Computed values

Task: estimate the r2SCAN+rVV10 result for an isolated slab with 8 metal-atom layers built from bulk ferroelectric Pca21 Hf<sub>0.5</sub>Zr<sub>0.5</sub>O<sub>2</sub> in the (011) orientation (polar axis c, Hf and Zr in alternate planes, with 1 × (O replaced by N on the positive face and O replaced by F on the negative face) per 37 Å² cell) (remark: not checked against measurements).
Answer: ⟨q<sub>Bader</sub>⟩ of cations in cation layer 1 (numbered from the surface that P points to) 2.53 e, ⟨q<sub>Bader</sub>⟩ of cations in cation layer 2 (numbered from the surface that P points to) 2.61 e, ⟨q<sub>Bader</sub>⟩ of cations in cation layer 3 (numbered from the surface that P points to) 2.65 e, ⟨q<sub>Bader</sub>⟩ of cations in cation layer 4 (numbered from the surface that P points to) 2.66 e, ⟨q<sub>Bader</sub>⟩ of cations in cation layer 5 (numbered from the surface that P points to) 2.67 e and ⟨q<sub>Bader</sub>⟩ of cations in cation layer 6 (numbered from the surface that P points to) 2.67 e

Q: What does r2SCAN+rVV10 give for an isolated slab with 6 metal-atom layers built from bulk ferroelectric Pca21 HfO<sub>2</sub> in the (001) orientation ([001] polar axis, fluorine replacing oxygen 2 for 1, 2 O replaced per 26 Å² on each face, face polarity from the unrelaxed cut) (remark: not checked against measurements; the film left that phase as it relaxed, and what it became depends on the search)?
A: The ⟨q<sub>Bader</sub>⟩ of cations in cation layer 1 (numbered from the surface that P points to) is 2.75 e, the ⟨q<sub>Bader</sub>⟩ of cations in cation layer 2 (numbered from the surface that P points to) is 2.65 e, the ⟨q<sub>Bader</sub>⟩ of cations in cation layer 3 (numbered from the surface that P points to) is 2.65 e, the ⟨q<sub>Bader</sub>⟩ of cations in cation layer 4 (numbered from the surface that P points to) is 2.65 e, the ⟨q<sub>Bader</sub>⟩ of cations in cation layer 5 (numbered from the surface that P points to) is 2.65 e and the ⟨q<sub>Bader</sub>⟩ of cations in cation layer 6 (numbered from the surface that P points to) is 2.75 e.